* Pt4NiCu5 [#123], (001)-plane biaxial strain: +2%, cell clamped out of plane: r2SCAN (remark: doubtful) density of states within about 0.2 eV of the Fermi energy 0.920 states/eV per atom, spin polarization near the Fermi level -31.93 %, maximum site-projected spin moment 0.537 μ_B
* In2AlSe4 [#82]: r2SCAN density of states within about 0.2 eV of the Fermi energy 0.331 states/eV per atom
* Ni5In2Bi [#139]: PBEsol density of states within about 0.2 eV of the Fermi energy 0.687 states/eV per atom, G_VRH 39.49 GPa, aggregate Young's modulus Y (VRH) 108.4 GPa, elastic tensor component C11 159.1 GPa, elastic tensor component C12 134.5 GPa, elastic tensor component C13 129.6 GPa
* Au2Ni2In2BiSb [#6]: OFR2 density of states within about 0.2 eV of the Fermi energy 0.532 states/eV per atom
* Sc3Pd2Zn3Ga [#174]: HSE06 (remark: doubtful) density of states within about 0.2 eV of the Fermi energy 0.437 states/eV per atom
* PtCu3Al6 [P3m1]: mBEEF density of states within about 0.2 eV of the Fermi energy 0.278 states/eV per atom
* Ti4AlGa [#65], lattice fixed to that of V4AlGa: r2SCAN density of states within about 0.2 eV of the Fermi energy 0.831 states/eV per atom
* Ir2Ni [P-3m1]: vdW-DF2 density of states within about 0.2 eV of the Fermi energy 1.287 states/eV per atom, mean Fermi velocity ⟨vF⟩ 4.018 10⁵ m/s
* Ba2Ag4Sn3Bi [P-4m2]: HSE06 density of states within about 0.2 eV of the Fermi energy 0.326 states/eV per atom
* ZnNb2Se6 [#12]: r2SCAN+rVV10 density of states within about 0.2 eV of the Fermi energy 0.207 states/eV per atom
* Hf4AlC2Se [#187], (0001) in-plane biaxial strain of -0.75%: SG4 density of states within about 0.2 eV of the Fermi energy 0.201 states/eV per atom, strain energy 1.929 meV atom⁻¹, average of the two in-plane principal stresses (tension taken as positive) -2.543 GPa
* Ta3MoW2C3 [P3m1]: BEEF-vdW density of states within about 0.2 eV of the Fermi energy 0.336 states/eV per atom